DFT results

Calculations on AgHgS (space group Ima2) with HSE06+D3(BJ) yield a computed band gap of 1.7 eV.
With DFT-PBEsol, we obtain for OsTlBr6 (space group R-3m) a computed band gap of 0.4 eV.
With TM, we obtain for trigonal V<sub>2</sub>NbSe<sub>4</sub>Te<sub>2</sub> (space group P3m1, #156) (with the lattice vectors of NbMo<sub>2</sub>Se<sub>4</sub>Te<sub>2</sub>) a computed band gap of 0.0 eV.
With DFT-PBEsol, we obtain for tetragonal niobium digermanide (space group I4/mmm, #139) ((001) biaxial strain, ε = -0.75%) a computed band gap of 0.0 eV. Measurements on unstrained NbGe2 (CrSi2 type, P6222) find a band gap of 0 eV (metallic, no gap).